First-principles data

* a-Si$_{3}$N$_{4}$ surface bearing 4.3 NH$_{2}$ groups and 4.3 NH groups per nm², reaction N-H* + MoCl5 → N-MoCl4* + HCl at a full inhibitor layer of 1,2,4-triazole (bound by triazole + NH2* → C2H2N3* + NH3; 3.4 per nm²), less one molecule per cell,, 1.16 nm² supercell: r2SCAN+rVV10 (remark: an unconfirmed saddle; one patch of a glass that a learned potential made; the slab has a lower form) Mo–N distance between the reacting atoms in the transition state 1.97 Å, shorter of the two N-H distances involved in the reaction at the transition state 1.79 Å, max of the two reacting N-H distances at the TS 2.99 Å, Mo–Cl distance between the reacting atoms in the transition state 3.14 Å, H–Cl distance between the reacting atoms in the transition state 1.33 Å
* clean (110) facet of W, reaction [C4H10N]* + MoCl5 → Cl* + [C4H10N]MoCl4* at a full inhibitor layer of butylamine (bound by BuNH2 → C4H10N* + ½ H2; 6.1 per nm²), less one molecule per cell,, 1.48 nm² supercell: r2SCAN+rVV10 Mo–N distance between the reacting atoms in the transition state 2.66 Å, Mo–Cl distance between the reacting atoms in the transition state 2.79 Å, Cl–W distance between the reacting atoms in the transition state 2.56 Å
* bare TiN(100), reaction Mo(NtBu)2(NMe2)2 → Mo(NtBu)2(NMe2)* + NMe2* (Mo(NtBu)2(NMe2)2 = bis(tert-butylimido)bis(dimethylamido)molybdenum) at a full inhibitor layer of acetylacetone (enol) (bound by Hacac → C5H7O2* + ½ H2; 3.4 per nm²), less one molecule per cell,, 1.78 nm² cell: r2SCAN+rVV10 (remark: an unconfirmed saddle) Mo–N distance between the reacting atoms in the transition state 2.84 Å, N–Ti distance between the reacting atoms in the transition state 2.54 Å